First-principles data

| Compound | Case | Theory | Remark | Result |
|---|---|---|---|---|
| Y_Hf + V_O complex at the (010)-plane 180° domain wall in Pca2₁ orthorhombic Hf<sub>0.5</sub>Zr<sub>0.5</sub>O<sub>2</sub> | wall retaining the tetragonal pattern and polar-layer alignment and moving with O kept inside its cation tetrahedron, layer-by-layer cation order along [001], q = +1, defect at reduced coordinates (0, 0, 0) and (0.25, -0.25, -0.25) of the nonpolar parent structure, 3-fold oxygen site, 53 Å² of wall per defect | r2SCAN on r2SCAN+rVV10 geometries | not checked against measurements | pristine-wall migration barrier for the same area of wall 0.158 eV |
| the reaction Al(CH3CH(CH2)CH3)(CH3)* → Al(CH3CH(CH2)CH3)* + CH3* on Al-terminated γ-TiAl(110) | - | rev-vdW-DF2 | - | transition-state Al–C bond length for the bond being broken 2.40 angstrom; ν‡ (magnitude of the imaginary frequency, fixed slab) 1 cm^-1; net atomic Bader charges summed over the adsorbate in the transition state -0.67 e; ΔZPE‡ (forward) 0.00 eV |